Simulation summary

Q: What does r2SCAN give for Pr4Cu2Te3(2 0 -3) [C2/m, No. 12]?
A: The WF is 3.06 eV.

Task: estimate the r2SCAN result for Li7Pt2Ag9Sn6 [P3m1, No. 156].
Answer: bulk modulus 77 GPa